Task: estimate the r2SCAN meta-GGA result for an In$_3$Mg$_4$(001) slab (No. 71).
Answer: surface energy γ 0.62 J/m^2

Task: estimate the r2SCAN meta-GGA result for an A15 IrMo$_3$(221) slab.
Answer: surface energy γ 3.06 J/m^2